Crystal & Symmetry & Functional & Bulk modulus B [GPa] \\
\hline
TiHf2Zr3Ge2P & Amm2 & PET-OMAD-S (machine-learned potential) & 125 \\
Fe-Pd-Ni compound Fe2Pd3Ni7 & Cmmm & PET-OMat-S (machine-learned potential) & 140 \\
Li2CdSiTe4 & I-42m & PET-OMAD-S (machine-learned potential) & 30 \\
Ru4Ni3PtAl8 & I4/mmm & SevenNet-l3i5 (machine-learned potential) & 187 \\